Q: What does r²SCAN give for the (001) face of Re-Ru-Ir compound ReRu2Ir [Cmcm]?
A: The surface energy is 2.98 J/m².

Task: estimate the r²SCAN result for sodium zirconium bismuth nitride (NaZr27Bi18N18) [P3m1].
Answer: volume 20.4 Å³ per atom

Task: estimate the r²SCAN result for Li2Pd2B [P4/mbm].
Answer: density 5.87 g/cm³, energy above competing phases 15 meV/atom, cohesive energy 3.90 eV/atom and states at Fermi level 0.16 per eV per atom

Q: What does r²SCAN give for palladium copper sulfide (Pd3Cu2S) [P4132]?
A: The density is 8.97 g/cm³, the energy above competing phases is 166 meV/atom, the cohesive energy is 3.91 eV/atom and the states at Fermi level is 0.44 per eV per atom.

Q: What does r²SCAN give for Co5B2As [I4/mcm]?
A: The shear modulus is 85 GPa and the Young's modulus is 225 GPa.

Task: estimate the r²SCAN result for the (123) surface of Co2Ni3Be4Si2 [Immm].
Answer: surface energy 2.22 J/m²

Task: estimate the r²SCAN result for Gd4NiGe3O13 [P63].
Answer: shear modulus 44 GPa and Young's modulus 119 GPa

Q: What does r²SCAN give for the (100) face of palladium boride (Pd7B4) [C2/c]?
A: The surface energy is 1.45 J/m².

Task: estimate the HSE06 with spin-orbit coupling where it matters, at 300 K result for Bi2Ge2O7 [C2/m].
Answer: density-of-states mass of the electrons in HSE06 0.58 mₑ

Task: estimate the r²SCAN result for Cs4NaSnWO3F9 [P21/m].
Answer: formation energy -2.87 eV per atom

Task: estimate the r²SCAN result for iridium cadmium gallium boride (Ir5Cd2GaB2) [P4/mbm].
Answer: density 15.74 g/cm³, cohesive energy 5.55 eV/atom and states at Fermi level 0.243 per eV per atom

Task: estimate the HSE06 result for alpha-NaAlO2 [R-3m].
Answer: net magnetic moment 0.00 μB per atom